First-principles data

At the r2SCAN level, RuMgLaRaO6 (I-4) shows a mean spins with what they induce (Ru) of 2.91 μB. At the r2SCAN level, ZrCu2Ge (Cmcm) shows a quadrupole coupling size (Zr) of 11.2 MHz, a highest NQR line (Zr) of 3.09 MHz, a field gradient Vzz (Ge) of 9.09 ×10²¹ V/m², a field gradient's asymmetry (Ge) of 0.48, a quadrupole coupling size (Ge) of 43.1 MHz and a highest NQR line (Ge) of 7.04 MHz.